Calculated properties

| compound | space group | system | theory | remark | result | measured |
|---|---|---|---|---|---|---|
| PdAg2 | Immm | (001) surface, 17.3 Å film | revPBE | - | total DOS at the Fermi energy 0.275 states/eV per atom | - |
| SnGe3 | R3m, rhombohedral | - | DFT (PBE) | - | a 4.240 angstrom; cell length c 20.82 angstrom; crystal density 5.174 g/cm³; average nearest-neighbour interatomic distance 2.548 angstrom; shortest distance between non-H atoms 2.493 angstrom | - |
| fcc Rh | - | (311) facet, 12.5 Å film | DFT (PBEsol) | - | vacuum work function 4.89 eV | Rh (fcc, Fm-3m): work function 4.8 eV (photoelectric) |
| 24R-SiC | - | As at the C position (site 3 of 8), 12.5% As | WC | doubtful | total spin magnetic moment of the cell 0.009 Bohr magnetons; highest spin moment of any atom 0.001 Bohr magnetons | - |
| Ni2B | I4/mcm, tetragonal | neutral missing Ni atom, 24-atom cell, Ni-rich | r2SCAN meta-GGA | doubtful: it includes the strain energy of another functional's geometry | formation energy 1.74 eV | - |
| B2 CuZn | - | (110) facet, 6.3 Å film | DFT (PBE) | - | vacuum work function 4.64 eV | - |
| Hf2PtNiSn2 | R3m, rhombohedral | (11-20) facet, 8.7 Å film | DFT (PBEsol) | - | vacuum work function 4.35 eV | - |
| 1T-SnSe2 | P-3m1, trigonal | atomically thin sheet, 2 layers | r2SCAN+rVV10 | - | electron affinity χ 5.36 eV | SnSe2 (P-3m1): electron affinity 5.18 eV (n-type) |
| Co2NiPtSi8 | I4/mmm, tetragonal | - | DFT (PBE) | doubtful: it includes the strain energy of another functional's geometry | formation energy -0.43 eV atom⁻¹ | - |
| MoGeSi | I4mm | (110) surface, 9.3 Å film | DFT (PBE) | - | vacuum work function 4.24 eV | - |
| In2SeS | R3m, rhombohedral | atomically thin sheet, 1 layer | BLYP+D3 | doubtful | IP 5.84 eV | - |
| SnSiO4 | C2 | (100) surface, 9.9 Å film | r2SCAN meta-GGA | - | electron affinity χ 7.11 eV | - |